DFT results

wurtzite AlN, Hf at the Al position complexed with a N self-interstitial, charge +1, spin 1/2, about C1 symmetry, nucleus: Al with 4 N at 1.85 to 1.87 Å, 2.75 Å from the atom with the most spin
functional: PBEsol on HSE06 geometries
quadrupole coupling eQVzz/h of ²⁷Al: 7.94 MHz
net spin on the atom (in its Voronoi cell): 0.027 electrons